Simulation summary

An O atom (of a hydroxyl; neighbours Ga at 1.86 Å (which has 4 O), Zn at 1.93 Å (4 O); H at 1.001 Å; 1.0 Å from the defect) at interstitial H (charge +1; as a hydroxyl; nearest metals Zn at 2.3 Å, Ga at 2.4 Å, Zn at 2.6 Å, Zn at 2.8 Å and Ga at 3.1 Å) in amorphous Ga-Zn oxide (Ga:Zn = 2:1) was studied in r2SCAN with half a core hole (remark: such values missed their lab check; a learned potential made the glass), where its O K-edge XAS onset shift vs. the same atom in the defect-free structure equals 1.68 eV and its ΔE_centroid (O K-edge XAS, relative to the same atom without the defect) equals 1.54 eV.

Within r2SCAN with a full core hole, an O atom (neighbours In at 2.05 Å (which has 4 O), In at 2.07 Å (5 O), In at 2.12 Å (5 O); 2.22 Å from the defect) at an O vacancy (charge +2; the missing O was bonded to 2 In and 2 Ga; nearest metals In at 2.2 Å, In at 2.5 Å, Ga at 2.5 Å, Ga at 2.6 Å and In at 3.0 Å) in amorphous In-Ga-Zn oxide (In:Ga:Zn = 2:1:1) (remark: such values missed their lab check; a learned potential made the glass; includes a lasting rearrangement of the glass) is found to have an O K-edge XAS onset shift vs. the same atom in the defect-free structure of 0.32 eV and a ΔE_centroid (O K-edge XAS, relative to the same atom without the defect) of -0.07 eV.

Within r2SCAN with half a core hole, an O atom (neighbours Ga at 1.83 Å (which has 4 O), Zn at 1.92 Å (3 O), Zn at 1.92 Å (4 O); 2.86 Å from the defect) at an O vacancy (charge 0; the missing O was bonded to 1 Ga and 2 Zn; nearest metals Ga at 1.5 Å, Zn at 1.6 Å, Zn at 1.7 Å, Zn at 3.5 Å and Zn at 3.6 Å) in amorphous gallium-zinc oxide (1:1 Ga:Zn) (remark: such values missed their lab check; a learned potential made the glass) is found to have an O K-edge XAS onset shift vs. the same atom in the defect-free structure of -0.48 eV and a ΔE_centroid (O K-edge XAS, relative to the same atom without the defect) of -0.06 eV.